First-principles data

RPBE on r2SCAN geometries predicts that the recoil ejection of O from the surface of bare amorphous InGaZnO4 (kick along the outward normal to the O atom, which has 1 O-In and 1 O-Ga bonds to the surface and is outermost, 1.16 nm² cell at 0 K) (remark: not checked against measurements; a learned potential made the glass) has an E<sub>removal</sub> (neutral O to infinite separation, unrelaxed) of 5.13 eV.
r2SCAN+rVV10 gives a surface O atom (bonded to H and Si, and to Nb of the adsorbate; donating an H bond to O; 0.1 Å below the adsorbate-free surface's top heavy atom) beside intact adsorbed NbCl5 on amorphous SiO2 with 4.1 OH per nm² (coverage 0.69 per nm²) (remark: one small patch, and a learned potential made the glass; the surface is metastable, as it has a lower form) a r(O-H) of 1.01 Å, a r(O-Si) of 1.64 Å, a surface–adsorbate O–Nb bond length of 2.28 Å and a H···O hydrogen-bond length (as donor) of 1.53 Å.